With MS-PBEl, we obtain for Pb4S3Se (Pmmm) a formation energy per atom of -0.45 eV atom⁻¹.
With GGA-PBEsol, we obtain for CaLaCd2 (Fm-3m) a formation energy per atom of -0.37 eV atom⁻¹.
With r2SCAN+rVV10, we obtain for In3GaO6 (R3) a formation energy per atom of -1.94 eV atom⁻¹.
With r2SCAN+rVV10, we obtain for ScRu2P2 (I4/mmm) (remark: doubtful: it includes the strain energy of another functional's geometry) a formation energy per atom of -1.04 eV atom⁻¹.
With PET-MAD-S 1.6 (machine-learned potential), we obtain for NaAgF2 (P63/mmc) a formation energy per atom of -2.08 eV atom⁻¹.
Calculations on Ti2GeSi3 (C2) with optB88-vdW (remark: doubtful: it includes the strain energy of another functional's geometry) yield a formation energy per atom of -0.36 eV atom⁻¹.
With DFT-LDA, we obtain for BSe (boron monoselenide) (Fm-3m) (remark: doubtful: it includes the strain energy of another functional's geometry) a formation energy per atom of 0.86 eV atom⁻¹.
With vdW-DF-cx, we obtain for Ca3Mg2Cu2As4 (P-3m1) (remark: doubtful: it includes the strain energy of another functional's geometry) a formation energy per atom of -0.89 eV atom⁻¹.
Calculations on AuBiOSe (Cmme) with DFT-LDA (remark: doubtful: it includes the strain energy of another functional's geometry) yield a formation energy per atom of -0.73 eV atom⁻¹.
With PET-OMAD-S (machine-learned potential), we obtain for CsBiSeS (Cm) a formation energy per atom of -0.79 eV atom⁻¹.
Calculations on Zr2N2Te (P63/mmc) with SevenNet-0 (machine-learned potential) yield a formation energy per atom of -1.37 eV atom⁻¹.
With HSE, we obtain for Nb5In (P4/mmm) (remark: doubtful: it includes the strain energy of another functional's geometry) a formation energy per atom of -0.05 eV atom⁻¹.
With DFT-LDA, we obtain for TiRuNiAl (F-43m) a formation energy per atom of -0.68 eV atom⁻¹.
With r2SCAN+SOC, we obtain for MgSnZn2Te4 (C2/m) (remark: doubtful: it includes the strain energy of another functional's geometry) a formation energy per atom of -0.40 eV atom⁻¹.
With MS2, we obtain for TaSiCSn (R3m) (remark: doubtful: it includes the strain energy of another functional's geometry) a formation energy per atom of 0.78 eV atom⁻¹.
With r2SCAN-L, we obtain for BiScS3 (P21/m) (remark: doubtful: it includes the strain energy of another functional's geometry) a formation energy per atom of -1.28 eV atom⁻¹.
With GGA-PBEsol, we obtain for TiHfGa6 (P4/mmm) a formation energy per atom of -0.38 eV atom⁻¹.
Calculations on CaO (Pm-3m) with HSE (remark: doubtful: it includes the strain energy of another functional's geometry) yield a formation energy per atom of -2.53 eV atom⁻¹. As measured, CaO (cubic, Fm-3m) has a formation enthalpy of -635.1 kJ/mol (298 K).
With r²SCAN, we obtain for In5N2P2As (R3m) a formation energy per atom of -0.07 eV atom⁻¹.
Calculations on Zn2SnTe3Se (Cm) with HSE yield a formation energy per atom of -0.46 eV atom⁻¹.
Calculations on GaAl6Sb7 (I-4m2) with DFT-LDA yield a formation energy per atom of -0.13 eV atom⁻¹.
Calculations on TaMo3Ru4Au4 (Imm2) with vdW-DF-C09 (remark: doubtful: it includes the strain energy of another functional's geometry) yield a formation energy per atom of 0.15 eV atom⁻¹.
Calculations on Ni2PdSe4 (Cmmm) with r²SCAN yield a formation energy per atom of -0.21 eV atom⁻¹.
With r2SCAN+D3(BJ)-ATM, we obtain for AgCd2GaSe2S2 (Fmm2) (remark: doubtful: it includes the strain energy of another functional's geometry) a formation energy per atom of -0.69 eV atom⁻¹.